Crystal & Symmetry & Case & Method & Remark & Result \\
\hline
amorphous In-Ga-Zn-O (In:Ga:Zn = 1:1:2) & - & 18 Ga atoms, quenched structure 7, no defects & r2SCAN meta-GGA & not checked against measurements; a learned potential made the glass & initial-state σ(ΔE$_{B}$) of Ga 1s across atoms 0.22 eV; minimum initial-state Ga 1s binding energy shift relative to the mean -0.56 eV; highest initial-state Ga 1s core-level shift (CLS) with respect to the atoms' mean binding energy 0.36 eV \\
Co & P6$_{3}$/mmc & He interstitial at a prismatic ⟨a⟩ edge dislocation, slip vector 1/3⟨11-20⟩, slip plane (1$\bar{1}$00), dislocation line parallel to [0001], linear defect density 1 per 8.2 Å & RPBE & an electronic state is unsure & q_Löwdin(He), bulk 0.12 e \\
ordered Ga$_{0.875}$Al$_{0.125}$As & F$\bar{4}$3m & vanadium-for-Al substitution, chemically ordered alloy & DD-RSH-CAM & spin-orbit coupling matters here, and is left out; less sure for a partly filled d or f shell; this method missed its lab check & (0/−) acceptor level above the valence band 1.23 eV; (0/−) acceptor level below the conduction band 0.48 eV \\
first transition state in the aqueous oxidation of the Si-Si bond of SiH(OH)2-SiH3 (a cluster model of silicon) by H2O2 with HF & - & 3 further explicit waters, etchant at 1 mol/L, its parts already together, multistep oxidation; at this point: Si-O forms and H transfer & B3LYP-D4/C-PCM & - & Si–Si(leaving group) distance 2.356 Å; magnitude of the imaginary frequency ν‡ 533 cm⁻¹; length of the forming Si–O bond 1.981 Å; ∠(incoming group···central atom–leaving group) 87 degrees \\
Cl-doped MgZnO$_{2}$ (Pmc2₁), 6.25% Cl_O, 2.6×10²¹ cm⁻³ & - & ordered alloy, periodic array of neutral dopants, site beside 2 Mg and 2 Zn, at the undoped r2SCAN lattice, site symmetry m, no spin-orbit coupling & HSE06 on r2SCAN geometries & not checked against measurements; another form is close in energy, and other methods may prefer it & band velocity renormalization v/v$_{undoped}$ at the Fermi surface (corrected for Brillouin-zone folding) 1.04; unfolded spectral weight at the Fermi level 95 %; relative Cl weight in the band's Fermi-surface states 3.2 %; fraction of the band on the replaced host atom prior to doping, at the Fermi surface 3.6 % \\
a-Al$_{2}$SiO$_{5}$ & - & reaction Si-O + HCl → Si-Cl + H-O of one molecule with one Si-O bond, single typical site: bond length 1.63 Å, Si under attack with 4 O neighbors, departing O with 2 Si neighbors and a bond angle of 137° & PBE0-D3(BJ) on r2SCAN+rVV10 geometries & a learned potential made the glass & computed E$_{g}$ (Γ point, unreacted cell without the molecule) 6.62 eV; computed E$_{g}$(Γ) of the cell in the reactant complex 6.57 eV; computed E$_{LUMO}$ − E$_{HOMO}$ at Γ for the TS cell 6.53 eV; computed cell bandgap at the Γ point after the reaction 6.63 eV \\
α-cristobalite SiO$_{2}$(101) surface with 4.9 single silanol groups/nm² & - & reaction O-InMe2* + H → O-InMe* + CH4 (ligand's removal by a hydrogen atom; following O-H* + InMe3 → O-InMe2* + CH4; the grafted In is bonded to one O and one OH of the surface), 1.63 nm² surface cell & r2SCAN+rVV10 & not checked against measurements; a lower path may exist; an electron probably moves, or a bond changes, on adsorption; the surface has already gained unpaired spins & intrinsic activation energy (adsorbed state to transition state) 0.12 eV \\
distorted, bare (100) slab of cubic TaN & - & surface Ta atom (bonded to 5 N, and to Cl of the adsorbate; 0.7 Å below the adsorbate-free surface's top heavy atom; one of 2 alike) beside intact adsorbed TaCl5, surface coverage 0.65 nm⁻² & r2SCAN+rVV10 & the thin slab distorts; the surface is metastable, as it has a lower form & shortest Ta-N bond distance 2.15 Å; distance from Ta to its farthest bonded N neighbor 2.30 Å; interatomic distance of the Ta-Cl bond (substrate to adsorbate) 2.48 Å \\
interstitial H near the interface of HfO2 on GaN(0001) & - & 1.2 Å into the GaN from interface 1, the Ga face, (0001), of GaN against HfO2, bonded to 1 N at charge +1, bonded to 1 Ga + 1 Hf at charge -1 & HISS & one site in one model; includes a wider rearrangement of the stack; the H stays a proton, with its electrons on the stack's own atoms; its depth differs with its charge; the same calculation in HSE06 missed its lab check & U_eff = E(q+1) + E(q−1) − 2E(q) at q = 0 -1.33 eV \\
single Mo adatom at a close-packed step on the Ag(100) surface & - & - & r2SCAN+rVV10 & the adatom is metastable, as it's lower once it enters or rearranges the surface & energy at the lower step edge relative to the terrace -0.449 eV \\
gaseous LaH(OiPr)2⁺ & - & doublet, rearranged, cation of: hydridodiisopropoxolanthanum & ωB97X-D3(BJ) & - & stockholder (Hirshfeld) charge on La 0.85 e; Hirshfeld spin population on the La atom 0.96 \\
GaN & P63mc & cleavage through a sheet of interstitial O in the (10-10) plane, wurtzite structure, 1.51 O per nm² or 1 per 4 primitive cells of the plane, neutral cell, cut between atomic planes 1.84 Å apart, with Ga and N outermost on both sides, with O in the crystal before cleaving & r2SCAN meta-GGA & - & Bader charge on O -0.94 e; shortest oxygen-nitrogen distance 1.46 Å; out-of-plane expansion at the sheet 0.10 Å \\
adsorbed CoCl$_{2}$ on CoAl(110) (mixed Al/Co termination, Cl precoverage 6.6 nm⁻²) & - & 0.91 nm² surface supercell & rev-vdW-DF2 & - & net charge of the adsorbed species by Bader analysis -0.74 e; ΔΦ$_{ads}$ 0.38 eV; top harmonic vibrational frequency of the adsorbed species 405 cm⁻¹ \\
WF$_{5}$–F bond-breaking step WF$_{6}$* → WF$_{5}$* + F* on Si-terminated t-WSi$_{2}$(112) with 4.8 CH$_{3}$ nm⁻² preadsorbed & - & 1.24 nm² surface supercell & harmonic transition-state theory on RPBE//rev-vdW-DF2 & the layer rearranges into a higher form than its reference, and a lower one may exist; DFT didn't follow the whole path; may be too fast, as any rise to the separated fragments isn't counted & log10 of the forward rate coefficient in s⁻¹ at 200 °C -15.9; log10 of the forward rate coefficient in s⁻¹ at 300 °C -11.0; log10 of the forward rate coefficient in s⁻¹ at 400 °C -7.5; decadic logarithm of the reactive sticking coefficient at 300 °C in the absence of blocking by the layer -26.3 \\
Ge(111) with a monolayer of H (one on each outermost Ge atom) & - & etch step (*Ge)2Ge(OH)2 + H2O(g) + NH3(g) → (*Ge)Ge(OH)3 + *GeH + NH3(g) (H2O breaking the Ge-Ge back bond, with NH3 as the proton's relay; once the site has reacted with 1 H2O), 1.25 nm² supercell & HSE06-D3(BJ)//r2SCAN+rVV10 & r2SCAN+rVV10 missed its lab check on barriers; a higher saddle may lie on the way; the saddle covers only a later part of the step & barrier height ΔE‡ above the adsorbed pre-reaction complex 2.11 eV; transition-state energy relative to the separated reactants 1.16 eV \\
OH-terminated α-Al$_{2}$O$_{3}$(0001) with 15.3 bridging OH nm⁻² & - & band of the bend of OH bonded to two Al (the highest in wavenumber of 4 such; one mode per cell) at the reacting site after the step O-SiMe3* + ZnEt2 → O-ZnEt* + SiMe3Et (earlier: SiMe3(NMe2) binds at O-H and loses NMe2 as HNMe2), 1.4 nm² supercell & DFT (PBEsol) & such values missed their lab check in r2SCAN+rVV10; another conformer than in r2SCAN+rVV10; the product may have lower forms & harmonic wavenumber 980 cm⁻¹ \\